Simulation summary

r2SCAN+SOC gives a RhIrW(010) slab [P2$_{1}$/m] (8.7 Å thick film) a work function Φ of 5.12 eV.
HSE12 predicts that a Pd$_{2}$LaGeSb(110) slab [P4/nmm] (8.9 Å thick film) has a density of electronic states g(E) within roughly 0.2 eV on either side of the Fermi level of 0.394 states/eV per atom.